Within r2SCAN, with a core hole, UAl [Cmcm, No. 63] (element: Al) is found to have a mean Al 2p3/2 binding energy with a core hole of 72.07 eV and a range of the Al 2p3/2 binding energies over the sites of 0.00 eV.